crystal  case  functional  remark  result
VSe2 (vanadium diselenide)  sheet  DFT (PBEsol)  -  mean in-plane Young's modulus of the sheet 82.09 N/m; largest spin moment on one atom 0.913 μB
MoS2 (molybdenum disulfide)  sheet  DFT (PBE)  -  mean in-plane Young's modulus of the sheet 124.5 N/m
NbMoS4  sheet  PET-OMat-S (machine-learned potential)  -  mean in-plane Young's modulus of the sheet 83.06 N/m
BiSbSe3  sheet  DFT (PBEsol)  -  mean in-plane Young's modulus of the sheet 64.40 N/m
PbSiAs2  sheet  DFT (PBE)  -  mean in-plane Young's modulus of the sheet 60.13 N/m
PbGeAs2  sheet  PBE+D3(BJ)  doubtful: the smearing may have much effect on the result  mean in-plane Young's modulus of the sheet 52.71 N/m
WSSe  sheet  DFT (PBE)  -  mean in-plane Young's modulus of the sheet 125.3 N/m
WO2 (tungsten dioxide)  sheet  DFT (PBEsol)  -  mean in-plane Young's modulus of the sheet 246.6 N/m
CdCl2  sheet  DFT (PBE)  -  mean in-plane Young's modulus of the sheet 24.13 N/m
GeBi2SeTe3  sheet  MACE-MPA-0 (machine-learned potential)  -  mean in-plane Young's modulus of the sheet 52.42 N/m
Zr2S3Se  sheet  DFT (r2SCAN)  -  mean in-plane Young's modulus of the sheet 74.96 N/m
Sb  sheet  SevenNet-l3i5 (machine-learned potential)  -  mean in-plane Young's modulus of the sheet 20.92 N/m; highest zone-centre vibration of the computed cell 144.2 cm⁻¹
InGaSSe  sheet  PET-MAD-S 1.6 (machine-learned potential)  -  mean in-plane Young's modulus of the sheet 60.85 N/m
GaTe (gallium telluride)  sheet  DFT-LDA  -  mean in-plane Young's modulus of the sheet 62.40 N/m
Mo2SSe3  sheet  DFT (PBEsol)  -  mean in-plane Young's modulus of the sheet 117.9 N/m
GaS  sheet  DFT (PBEsol)  -  mean in-plane Young's modulus of the sheet 81.56 N/m
GeSe (germanium selenide)  sheet  PET-OMAD-S (machine-learned potential)  -  mean in-plane Young's modulus of the sheet 38.16 N/m
CdI2 (cadmium iodide)  sheet  DFT (r2SCAN)  -  mean in-plane Young's modulus of the sheet 24.63 N/m
WSTe  sheet  Stillinger-Weber (force field)  -  mean in-plane Young's modulus of the sheet 93.42 N/m
PbBi2Te4  sheet  DFT (PBEsol)  -  mean in-plane Young's modulus of the sheet 69.52 N/m
ZnGa2Se4 (zinc gallium selenide)  sheet  DFT (r2SCAN)  -  mean in-plane Young's modulus of the sheet 107.9 N/m
HfSeTe  sheet  DFT (PBE)  -  mean in-plane Young's modulus of the sheet 53.78 N/m
BiSbTe3  sheet  DFT (PBEsol)  -  mean in-plane Young's modulus of the sheet 54.98 N/m
TiS2  sheet  CHGNet 0.3.0 (machine-learned potential)  -  mean in-plane Young's modulus of the sheet 55.83 N/m
LiAlBr4 (lithium tetrabromoaluminate)  sheet  DFT (PBE)  -  mean in-plane Young's modulus of the sheet 25.35 N/m
MgZnCl4  sheet  DFT (PBEsol)  -  mean in-plane Young's modulus of the sheet 38.60 N/m
ZnSnO2  sheet  PET-OMat-S (machine-learned potential)  -  mean in-plane Young's modulus of the sheet 38.97 N/m
Sb2STe2  sheet  DFT (PBE)  -  mean in-plane Young's modulus of the sheet 45.91 N/m
BN  sheet  LAK  -  mean in-plane Young's modulus of the sheet 293.5 N/m
Ta3Se2S4  sheet  PET-OMat-S (machine-learned potential)  -  mean in-plane Young's modulus of the sheet 75.01 N/m
HfSn3S7Se  sheet  DFT (PBE)  -  mean in-plane Young's modulus of the sheet 59.08 N/m
WSeTe  sheet  DFT (r2SCAN)  -  mean in-plane Young's modulus of the sheet 107.2 N/m